Compound  Symmetry  System  Functional  Remark  Energy of substitution [eV]
Sr4Zn  I4/mmm  Ga substituting for Zn, 1 in 5  MS1  doubtful: it includes the strain energy of another functional's geometry  -0.47
orthorhombic Ti₆Ru₅Ir  Immm  Mn at the Ti position (next to 2 Ir and 6 Ru), 1 of 12 replaced  r2SCAN  -  0.86
orthorhombic Ag₃AsS₄ (silver thioarsenate)  Pmn2₁  Ga at the As position, 1 of 4 replaced  r2SCAN+D3(BJ)  -  -0.45
Cs2Ag2TiS4  P42/mcm  Nb substituting for Ti, 1 in 4  PBEsol  -  2.08
hexagonal NaBC  P6₃/mmc  Si at the B position, 1 of 18 replaced  optB88-vdW  doubtful: it includes the strain energy of another functional's geometry  2.01
monoclinic Ca₄Cu  Cc  Ag at the Cu position, 1 of 6 replaced  r2SCAN  -  -0.61
delafossite ScCuO2  R-3m  Pt substituting for Cu, 1 in 7  r2SCAN  -  1.31
monoclinic YbAu₄  C2/m  Li at the Au position, 1 of 24 replaced  r2SCAN  -  -0.51
monoclinic AgH₃NBr  P2₁/m  C at the N position, 1 of 12 replaced  optB88-vdW  doubtful: it includes the strain energy of another functional's geometry  2.64
rhombohedral CaNi₂P₂O₈  R3̄  Ba at the Ca position, 1 of 4 replaced  SCAN+rVV10  doubtful: it includes the strain energy of another functional's geometry  -0.80
cubic Tl₂ReCl₆  Fm3̄m  Pb at the Tl position, 1 of 8 replaced  MACE-MPA-0 (machine-learned potential)  not the ground state; doubtful: the cell's symmetry or starting geometry may have kept it from a lower structure  0.63
3R-silver indium oxide  -  Bi at the Ag position, 1 of 7 replaced  PBEsol  -  0.25